Simulation summary

Within DD-PBE0 on HSE06 geometries, Co_Ge in Ge (at the measured lattice, charge 0, spin 1/2, about C3v symmetry, nucleus: Ge with 1 Co at 2.35 Å and 3 Ge at 2.45 Å, 2.35 Å from the atom with the most spin) (remark: may be spin-contaminated; the isotropic part lacks core polarization) is found to have an isotropic ⁷³Ge hyperfine constant of -46.7 MHz and a b(⁷³Ge) (hyperfine tensor with A∥ = a + 2b) of -1.09 MHz.